First-principles data

BaMgO2 in P3121 / r²SCAN+rVV10 / atomic volume 16.8 Å3/atom